Calculated properties

Crystal; Symmetry; System; Theory; Remark; Result
FeNbO₃; R-3; -; DFT-r2SCAN; -; net spin moment 0.60 μ_B/atom
ordered TaW₄.₅Mo₀.₅; P-3m1; ε_biax = -0.8% in the (11-20) plane; PET-OMAD-S (machine-learned potential); -; "strain energy Es 2.674 meV per atom; direction-averaged in-plane stress σip (positive for tension) -3.442 GPa"
AgCo₂Ni₅; P2; ε_biax = +1.5% in the (001) plane; DFT-r2SCAN; -; "maximum first-shell Ag–neighbour separation r_max 2.623 Å; lattice strain Δd/d0 of the (001) planes -0.934 %"
Cd7HgS6Se2; P3m1; -; SevenNet-0 (machine-learned potential); -; "G_VRH 13.22 GPa; Young's modulus (Voigt–Reuss–Hill average) 36.36 GPa; elastic stiffness constant C11 66.41 GPa; elastic stiffness constant C12 41.89 GPa; elastic stiffness constant C13 35.49 GPa; elastic stiffness constant C33 77.58 GPa"
Co₂Mo₃NiSi₃; P3m1; +1% uniaxial deformation along [1-100]; DFT-HSE06; -; "DOS within ~0.2 eV of EF 0.410 states/eV per atom; strain energy Es 0.195 meV per atom; uniaxial stress (tension positive) 0.769 GPa"
AlPbZnZr; Pmmm; ε_biax = -1.6% in the (001) plane; optB86b-vdW; -; DOS within ~0.2 eV of EF 0.437 states/eV per atom
YGa3; Pm-3m; -; DFT-r2SCAN; -; "theoretical density 6.463 g/cm³; mean NN distance 3.003 Å; a-axis length 4.247 Å; mean Ga-site bond distance (CN = 12) 3.003 Å"
C₆H₁₅N₃O₇; P2₁; external pressure of 1 GPa; HISS; -; calculated band gap 6.25 eV
Ga2Al3P5; Cm; +1.5% uniaxial strain along [100]; DFT-PBEsol; -; volume 20.5 Å³ per atom
CuFe₂O₈Sr₃; Pmmm; -; WC; -; calculated band gap 0.00 eV
AuSb₂U; P4/nmm; biaxially strained by +3% in the (001) plane, cell otherwise fixed; r2SCAN+SOC; -; "DOS within ~0.4 eV of EF 0.729 states/eV per atom; largest on-site spin moment 2.425 Bohr magnetons; max. abs. orbital moment on a single atom 1.840 Bohr magnetons"
Nb₂SSeTe₂; P3m1; -; r2SCAN+rVV10; -; DOS within ~0.4 eV of EF 0.729 states/eV per atom
Ni3Ag3Ga2; Pmmm; -; DFT-PBEsol; without LO-TO splitting; top zone-centre optical mode 239 cm-1
Co₂Ge₄NiPt; Pm; -; MACE-MPA-0 (machine-learned potential); -; volume 14.2 Å³ per atom
Sr2RhCdN; P4/mmm; on the lattice of Sr2RhZnN; MACE-MPA-0 (machine-learned potential); -; bulk modulus B0 56 GPa
C₄H₁₆Cl₆N₂Pt; Immm; -; B3LYP; -; calculated lowest direct bandgap 3.962 eV